With PW6B95-D3(BJ)//ωB97X-D3(BJ), we obtain for the gas-phase insertion pathway from IrH(CO)₄ + SiCl₂ to Ir(SiHCl₂)(CO)₄ (remark: the same calculation in ωB97M-V missed its lab check on transition metals' reaction enthalpies) a ΔH of reaction at 298 K of -182.1 kJ mol⁻¹. Calculations on SiH₃Cl(ads) → SiH₂Cl(ads) + H(ads) on Si-terminated PtSi(011), axes b < a < c, at an F precoverage of 5.1 nm⁻² (surface cell area 1.58 nm²) with rev-vdW-DF2 (remark: not checked against measurements; the surface itself rearranges; the layer rearranges into a higher form than its reference, and a lower one may exist; the products may have a lower form, or attract) yield a ΔEr (each adsorbed species calculated separately) of 0.73 eV. Calculations on the elementary step SiH₂Cl₂(ads) → SiHCl₂(ads) + H(ads) on Ni-terminated δ-Ni₂Si(100) (cell axes b < a < c) at Ni precoverage of 22.9 nm⁻² (surface cell area 1.05 nm²) with harmonic transition-state theory on RPBE//rev-vdW-DF2 (remark: the saddle is mainly another motion than the bond's breaking) yield a base-10 logarithm of the per-site reverse rate constant in s⁻¹ at 300 °C and unit coverages of -4.1 and a log10 of the reactive sticking coefficient at 300 °C of -4.9. Calculations on germanium incorporated on the lanthanum sublattice next to germanium incorporated on the lanthanum sublattice in hexagonal lanthanum oxide in P3̄m1 (charge state 0) with r2SCAN yield a net atomic charge from Bader analysis for one O atom 0.9 Å from the center of the defect of -1.35 e, a net atomic charge from Bader analysis for one O atom 2.1 Å from the center of the defect of -1.33 e, a mean QTAIM charge q(O) of 2 atoms 2.4 Å from the centre of the defect of -1.37 e, a mean QTAIM charge q(O) of 2 atoms 2.9 Å from the centre of the defect of -1.35 e, a mean QTAIM charge q(La) of 2 atoms 3.3 Å from the centre of the defect of 2.10 e and a mean QTAIM charge q(O) of 2 atoms 3.6 Å from the centre of the defect of -1.40 e. Calculations on an ordered monolayer of the amine C18H39N (R-NH2 → RNH2*, R = octadecyl) on clean Al(111) with rev-vdW-DF2 (remark: this kind of calculation missed its lab check) yield a molecular areal density of lowest energy per molecule (candidates 3.63, 4.15 and 4.84) of 3.63 molecules/nm². Calculations on the reaction N-SiH(NMe2)2* + N → N-Si(NMe2)2* + NH (hydrogen abstraction by a radical; following N-H* + SiH(NMe2)3 → N-SiH(NMe2)2* + HNMe2; the grafted Si is bonded to one NH of the surface) on β-phase Si₃N₄(0001) at coverages of 6.0 NH₂ nm⁻² and 6.0 NH nm⁻² (1.50 nm² supercell) with transition-state theory on RPBE//r²SCAN+rVV10 (remark: not checked against measurements) yield a log10 of the number of barrier crossings per second per free site from the gas at 1 Torr and 100 °C of 1.9, a log10 of the number of barrier crossings per second per free site from the gas at 1 Torr and 200 °C of 2.5, a log10 of the number of barrier crossings per second per free site from the gas at 1 Torr and 300 °C of 3.0 and a log10 of the number of barrier crossings per second per free site from the gas at 1 Torr and 400 °C of 3.3. Calculations on gaseous Ag(Me-amd) (name: (N,N'-dimethylacetamidinato)silver) with binary-encounter-Bethe (BEB) theory on G0W0 levels//ωB97X-D3(BJ) (remark: not checked against measurements) yield an electron-impact TICS at 50 eV of 22.2 Å², an electron-impact TICS at 70 eV of 23.4 Å², an electron-impact TICS at 100 eV of 22.8 Å², an electron-impact TICS at 200 eV of 18.4 Å², an electron-impact TICS at 500 eV of 11.0 Å² and an electron-impact TICS at 1000 eV of 6.72 Å². Calculations on the gas-phase protolysis Pt(CH3)3Cp + N2H4 → Pt(NH2NH)(CH3)2Cp + CH4 with ωB97X-D3(BJ) yield a length of the reacting Pt–C bond in the first reactant of 2.05 angstrom, a Mayer bond order (MBO) of the reactive Pt–C bond in the first reactant of 0.94, a Hirshfeld charge of Pt in the first reactant of 0.49 e, a H–N bond length (reacting bond, second reactant) of 1.02 angstrom and a Mayer bond index for the H-N bond that reacts in the second reactant of 0.99.